formula, system, method, remark, ΔBE(O 1s) relative to the O mean in the defect-free film [eV]
amorphous InGaZnO4 of low density (5.24 g/cm³), "O atom (neighbours Ga at 1.81 Å (which has 2 O), Zn at 1.95 Å (4 O), Zn at 1.96 Å (4 O); 2.84 Å from the defect) at an O vacancy holding one H (charge -1; as H on metal; the missing O was bonded to 2 Ga and 1 Zn; nearest metals Ga at 1.7 Å, Ga at 1.8 Å, Zn at 3.1 Å, Zn at 3.3 Å and In at 3.4 Å)", LAK ΔSCF on r²SCAN geometries, "not checked against measurements; a learned potential made the glass; metals trap two of the electrons, and in HSE06 such forms are almost never as stable as charge +1; without the cell's charged background, about 0.2 eV higher per unit of positive charge", -0.39